## LiLuNiGe [F-43m]
r²SCAN results
remark: without LO-TO splitting
ω_max(Γ): 404 cm⁻¹

## barium lanthanum tantalum oxide (Ba2LaTaO6) [P21/c], biaxially strained by -1.2% in the (010) plane
HSE results
average volume per atom: 15.9 Å^3/atom

## Mg3Hg2SeTe4 [R3m], +2% biaxial (0001) strain at constant perpendicular cell length
HSE results
computed smallest valence-to-conduction band gap at the same k-point: 1.096 eV
E(ε) − E(0): 7.545 meV/atom
mean in-plane normal stress in the tension-positive convention: 1.775 GPa

## silver scandium aluminum oxide (AgSc2AlO5) [P3m1]
B3LYP results
absorption edge at α = 10 μm⁻¹: 3.088 eV
reflectance at 589 nm: 13.78 %
n at 589 nm: 2.180
k at 589 nm: 0.037
n at 193 nm: 2.262
k at 193 nm: 0.351

## UPd2Si2 [I4/mmm], +1.2% biaxial strain in the (001) plane
GGA-PBEsol results
cell length a: 4.048 Å
c: 10.12 Å
mass density: 10.16 g/cm3
mean nearest-neighbour distance: 2.514 Å
d_min(Si–first shell): 2.292 Å
distance from silicon to the furthest atom in its first coordination sphere: 2.452 Å
measured: unstrained UPd2Si2 (ThCr2Si2 type, I4/mmm): a = 4.089, c = 10.051 Å

## LuGaB2O6 [R-3], biaxially strained by +3% in the (0001) plane
HSE results
computed smallest valence-to-conduction band gap at the same k-point: 6.614 eV

## Pt2PdNi4 intermetallic [C2/m], magnetic ordering: ferromagnetic
GGA-PBEsol results
DOS within ~0.4 eV of E_F: 1.497 states/eV per atom
spin polarisation of the electronic states near the Fermi level: -48.87 %
highest spin magnetic moment among all atomic sites: 0.731 μ_B

## SnSi5C2 [Pmm2], +5.4% shear strain between [010] and [100]
r²SCAN+rVV10 results
reflectance at 589 nm: 58.47 %
n at 589 nm: 3.542
n at 193 nm: 1.030
k at 193 nm: 2.622